DFT results

- β-Si3N4(0001) (NH2: 6.0/nm², NH: 6.0/nm²), reaction N-Ta(NtBu)(NEt2)2* + N2H4 → N-Ta(NtBu)(NEt2)(NHNH2)* + HNEt2 (co-reactant's ligand exchange; following N-H* + Ta(NtBu)(NEt2)3 → N-Ta(NtBu)(NEt2)2* + HNEt2; the grafted Ta is bonded to one NH of the surface), slab area 1.50 nm² per cell: rev-vdW-DF2//r2SCAN+rVV10 (remark: r2SCAN+rVV10 missed its lab check on barriers; a higher saddle may lie on the way; includes a rearrangement after desorption) effective barrier with desorption included (largest climb from any state to a later one along the reaction path) 0.94 eV